| Crystal | Symmetry | System | Functional | Remark | Result |
|---|---|---|---|---|---|
| PbSiBi2 | R3m | on the lattice of PbGeBi2 | PBE+D3(BJ) | doubtful: it relaxed to a cell whose proportions differ from the given one's by over 8% | density of states within about 0.2 eV of the Fermi energy 0.583 states/eV per atom; Fermi velocity averaged over the Fermi surface 7.404 10⁵ m/s |
| ThRh2 intermetallic | P63/mmc | at 3 GPa | PET-OMat-S (machine-learned potential) | - | lowest ω_opt(Γ) (< 0 if imaginary) 67.90 cm-1 |